Q: What does transition-state theory on rev-vdW-DF2//r2SCAN+rVV10 give for the reaction Si2H6(g) + H* → SiH3* + SiH4(g) (exchange with a surface group; the molecule's Si atom gives one of its own H atoms to the leaving group, and takes the surface's) at a surface Si atom on H-covered Si(001)-2×1 (2.36 nm² cell) (remark: not checked against measurements)?
A: The lg(k/s⁻¹), adsorbed state → TS, at 800 °C is 4.5.

Q: What does transition-state theory on r2SCAN+rVV10 give for the reaction O-H* + Si(OEt)4 → O-Si(OEt)3* + EtOH (first ligand exchange) on amorphous SiO2 with 4.1 OH per nm² (1.45 nm² cell) (remark: this method missed its lab check on barriers; one patch of a glass that a learned potential made)?
A: The lg(k/s⁻¹), adsorbed state → TS, at 100 °C is -4.6, the lg(k/s⁻¹), adsorbed state → TS, at 200 °C is -0.9, the lg(k/s⁻¹), adsorbed state → TS, at 300 °C is 1.4 and the lg(k/s⁻¹), adsorbed state → TS, at 400 °C is 3.1.